Simulation summary

Ga2PAs (P3m1), (11-20) surface, 3.9 Å film | HSE06@PBE | electron affinity: 3.5 eV
ZnLiP, (110)-oriented film, ~14 Å thick | HSE06@PBE | electron affinity: 2.8 eV
In2Ga2AlP5 (R3m), (11-20) surface, 6.0 Å film | r2SCAN | electron affinity: 4.8 eV
zinc-blende AlP (F-43m), (110) surface plane, 13.6 Å thick | PBEsol | electron affinity: 4.8 eV
Zn2SeTe (P3m1), (11-20) surface plane, 10.3 Å thick | HSEsol | electron affinity: 3.4 eV
MoSSe (P-3m1), ultrathin sheet, 3 monolayers | r2SCAN+D3(BJ) (remark: doubtful) | electron affinity: 4.4 eV
Ca2Ge2Se3Te3 (Cm), (010) surface plane, 9.6 Å thick | PBEsol | electron affinity: 4.0 eV
alpha-SnO, ultrathin sheet, 1 ML | r2SCAN | electron affinity: 2.3 eV; vs experiment: SnO (P4/nmm): electron affinity 3.8 eV (printed film about 4 nm thick, UPS)